CsCrH2 (space group I-42d) by r2SCAN+rVV10 → magnetization M 0.00 μB/atom